At the r2SCAN+rVV10 level, a neutral Ta_Pd center in PdTa2Se6 (C2/m, #12) (45-atom host supercell, chemical potentials taken from the elemental phases) shows a ΔEf of 0.73 eV. According to PBEsol, a neutral Nb-on-Zr antisite in Hf2ZrNbN4 (P4/mmm) (32-atom cell, from the pure elements) has a ΔEf of 1.32 eV. At the PBEsol level, ordered CsCaP0.5As0.5 (P4mm, #99) shows an average high-frequency dielectric constant of 6.163 and a direction-averaged n(0) of 2.482. According to r2SCAN+rVV10, a Br_Se center (site 1 of 4) in Sc2GeSe4 (R3m, #160) (1 out of 16) has a substitutional energy of -0.12 eV. According to HSE06, Sc2FeSiGe (Imm2, #44) has an electronic density of states near the Fermi level (within about 0.4 eV) of 0.313 states/eV per atom. According to PBEsol, a film, in (101) orientation, of Zr4Mg3 (~9 Å thick ({771} of the parent cubic lattice), outermost Mg replaced by In) has a mean distance to the closest neighbouring atom of 2.954 Å, a separation of the outermost nuclei along the surface normal of 8.073 Å and a nearest-neighbour distance from a substitution site to the rest of the slab of 2.999 Å. At the r2SCAN+D3(BJ) level, Al4GaInSe6 (Cm, #8) shows an average volume per atom of 25.9 Å^3/atom. At the MACE-MPA-0 (machine-learned potential) level, a neutral V_Zn center (site 3 of 3) in Zn3Cd2MgSe6 (Cm, #8) (36-atom host supercell, chemical potentials taken from the elemental phases) shows a ΔEf of 2.30 eV.